First-principles data

## α-cristobalite SiO₂(101) surface with 4.9 single silanol groups per nm², band of the O-H stretch of hydrogen-bonded OH bonded to Si (one mode per cell) at the reacting site after the step O-HfCl3* + tBuOH → O-HfCl2(OtBu)* + HCl (earlier: HfCl4 binds at O-H and loses Cl as HCl), lateral cell size 1.6 nm²
DFT-PBEsol results
remark: such values missed their lab check in r2SCAN+rVV10; the product may have lower forms
harmonic wavenumber: 3063 cm-1